First-principles data

Within scalar-relativistic Hartree-Fock, a free pair of neutral neon and bromine atoms (most stable electronic state found, E = 0 for the dissociated atoms) (remark: not checked against measurements) is found to have an interaction energy ΔE_int at 0.15 Å of 11567.6 eV, an interaction energy ΔE_int at 0.2 Å of 6737.9 eV, an interaction energy ΔE_int at 0.25 Å of 4291.7 eV, an interaction energy ΔE_int at 0.3 Å of 2821.0 eV, an interaction energy ΔE_int at 0.35 Å of 1918.5 eV and an interaction energy ΔE_int at 0.4 Å of 1346.7 eV.
Within scalar-relativistic MP2, a free pair of neutral hydrogen and osmium atoms (most stable electronic state found, E = 0 for the dissociated atoms) (remark: not checked against measurements) is found to have an interaction energy ΔE_int at 0.2 Å of 1278.9 eV, an interaction energy ΔE_int at 0.25 Å of 776.7 eV, an interaction energy ΔE_int at 0.35 Å of 349.3 eV and an interaction energy ΔE_int at 0.4 Å of 247.7 eV.
Within scalar-relativistic PBE0, a free pair of neutral beryllium and iron atoms (most stable electronic state found, E = 0 for the dissociated atoms) (remark: not checked against measurements) is found to have an interaction energy ΔE_int at 0.8 Å of 44.86 eV, an interaction energy ΔE_int at 0.9 Å of 26.55 eV, an interaction energy ΔE_int at 1 Å of 16.34 eV, an interaction energy ΔE_int at 1.1 Å of 10.51 eV, an interaction energy ΔE_int at 1.2 Å of 6.610 eV and an interaction energy ΔE_int at 1.3 Å of 4.062 eV.
Within scalar-relativistic ωB97M-V, a free pair of neutral copper and xenon atoms (most stable electronic state found, E = 0 for the dissociated atoms) (remark: not checked against measurements) is found to have an interaction energy ΔE_int at 0.3 Å of 9463.3 eV, an interaction energy ΔE_int at 0.35 Å of 6364.4 eV, an interaction energy ΔE_int at 0.4 Å of 4478.7 eV, an interaction energy ΔE_int at 0.45 Å of 3169.7 eV, an interaction energy ΔE_int at 0.5 Å of 2263.6 eV and an interaction energy ΔE_int at 0.6 Å of 1242.4 eV.